α-cristobalite SiO2(101) with a single-silanol density of 4.9 nm⁻², band of the symmetric Ge-O stretch of OH bonded to Ge (one mode per cell) at the reacting site before the step Ge-O-H* + Hf(NMe2)4 → Ge-O-Hf(NMe2)3* + HNMe2 (earlier: GeCl4 binds at O-H and loses Cl as HCl, then H2O replaces the grafted group's Cl with OH, releasing HCl (three times)), slab model with a cell area of 1.6 nm² by r²SCAN+rVV10 (remark: such values missed their lab check in r2SCAN+rVV10; less sure, as it couples to atoms that were held) => harmonic wavenumber 704 cm-1, harmonic wavenumber with D in place of H 688 cm-1